[PBEsol] CaBrCl (space group P2/m), +1.2% biaxial strain in the (001) plane: conduction-band effective mass = 0.61 m₀
[r2SCAN+rVV10] CdGeO2 (space group P4/nmm, No. 129): density = 6.309 g/cc, average nearest-neighbor distance = 2.166 Å, a-axis lattice constant = 3.905 Å, cell length c = 7.495 Å, average distance from the Ge site to its 4 nearest neighbors = 2.158 Å